compound & space group & system & experimental value & theory & remark & result \\
\hline
Li2IrI3Br3 & P1 & - & - & rVV10 & - & ΔH_f -1.00 eV atom⁻¹ \\
trigonal O2 Sn1 & P-3m1 & two-dimensional structure, layer count 3 & O2 Sn1 (P42/mnm): ionisation energy = 7.9 eV (valence band maximum relative to vacuum) & PBEsol+D3 & - & IP 8.31 eV \\
Y3CuGa2Al3 & P-62m & (10-10) surface, 12.0 Å film & - & DFT-HSE06 & - & density of states within about 0.2 eV of the Fermi energy 0.327 states/eV per atom \\
Zr3AlC2 MAX phase & - & Se_C, substituted fraction x = 1/12 & - & TM & - & density of states within about 0.4 eV of the Fermi energy 0.315 states/eV per atom \\
rhombohedral Ca1 Hf1 O3 & R-3 & (11-20) surface plane, 8.3 Å thick film & - & AM05 & doubtful: it includes the strain energy of another functional's geometry & surface energy γ 1.28 J/m2 \\
tetragonal Au1 C2 K1 & P42/mmc & - & - & rMS-RPBEl & doubtful & hole eff. mass (directional harmonic avg.) 0.720 mₑ \\
Fe5Sn & P-3m1 & neutral Sn-on-Fe antisite (next to 12 Fe and 2 Sn), 36-atom cell & - & DFT-PBEsol & - & average nearest-neighbor outward relaxation at the defect site 0.062 Å; maximum atomic displacement in the host lattice 0.157 Å \\
tetragonal P1 Ta1 & I41md & Mn_Ta, x_Mn = 5.56% & - & DFT-r2SCAN & doubtful: the moment doesn't fit the electron count, so bands are partly filled on this k-mesh & net spin magnetic moment per cell 2.684 μB; highest spin moment of any atom 3.396 μB \\
ZrTa5Nb4 & P4/mmm & (101) surface, 9.7 Å film & - & DFT-r2SCAN & - & density of states within about 0.2 eV of the Fermi energy 1.024 states/eV per atom \\
BaTiO3 & P21/m & Y substituting for Ba, 1 in 6 & - & PBEsol+DMFT & - & largest paramagnetic-state d-shell local moment at long times 0.881 μB; largest instantaneous d-electron local moment 1.406 μB \\
monoclinic C3 Mo2 Ta2 & C2/m & (010) surface plane, 7.7 Å thick film & - & DFT-PBEsol & - & density of states within about 0.2 eV of the Fermi energy 0.542 states/eV per atom \\
monoclinic Cu1 P4 & P21/c & (010) surface plane, 9.7 Å thick film & - & DFT-PBEsol & - & vacuum work function 4.98 eV \\